formula & symmetry & case & functional & lowest direct r2SCAN+G0W0 bandgap [eV] & offset of the smallest direct gap above the band gap in G0W0 starting from r2SCAN [eV] \\
\hline
ordered Ge0.5Si0.5C & P-4m2, No. 115 & start: r²SCAN & G0W0@r2SCAN & 2.87 & 0.32 \\
CsBaP & P4/nmm & - & G0W0@r2SCAN & 2.03 & 0.00 \\